First-principles data

Task: estimate the r²SCAN result for Ag3Ga3Sr [P21/m, #11].
Answer: average volume per atom 20.9 Å^3/atom

Q: What does r²SCAN give for BaGa7 [C2/m, #12] (remark: elastically unstable)?
A: The elastic tensor component C46 is -4.4 GPa.

Task: estimate the r²SCAN+rVV10 result for Tl3YU2Te6 [C2/m].
Answer: U 5f-band center vs. VBM (occupied states) -0.28 eV, tellurium 5s occupation number per atom 1.7, Te 5s-band center vs. VBM (occupied states) -11.25 eV, tellurium 5p occupation number per atom 4.4 and Te 5p-band center vs. VBM (occupied states) -2.77 eV

Q: What does r²SCAN give for InNiS3Ti [P21/m, #11]?
A: The nickel 3d occupation number per atom is 8.7, the centroid of the occupied Ni 3d PDOS (E_F = 0) is -2.05 eV, the indium 5s occupation number per atom is 1.7, the centroid of the occupied In 5s PDOS (E_F = 0) is -3.39 eV, the indium 5p occupation number per atom is 1.0 and the titanium 3d occupation number per atom is 2.7.

Q: What does r²SCAN+rVV10 give for InSeTe [P21/c, #14]?
A: The shear modulus is 13.5 GPa, the Young's modulus of elasticity is 33.2 GPa, the Poisson's ratio σ is 0.23, the density ρ is 5.80 g/cm³, the bulk modulus under hydrostatic loading is 19.6 GPa and the universal elastic anisotropy index is 2.1.

Task: estimate the r²SCAN result for Ca2Ir2Si [C2/c, #15].
Answer: elastic tensor component C44 36.0 GPa, elastic tensor component C55 50.8 GPa, elastic tensor component C66 60.2 GPa, elastic tensor component C15 -22.5 GPa, elastic tensor component C25 -2.9 GPa and elastic tensor component C35 -13.2 GPa

Task: estimate the r²SCAN+rVV10 result for BeCsTe3Y [Cmcm, #63].
Answer: formation energy -1.25 eV/atom

Task: estimate the r²SCAN shifted to the HSE06 gap+SOC result for W2MoTe2Se4 [P3m1].
Answer: calculated onset energy in excess of the band gap E_g 0.70 eV, direct-transition absorption onset at α = 10 × 10⁴ cm⁻¹ 1.75 eV, optical absorption coefficient for vertical transitions at a wavelength of 589 nm 17 per μm and η_max of an ideal 0.5 μm thick solar cell (direct transitions only) 10.9 %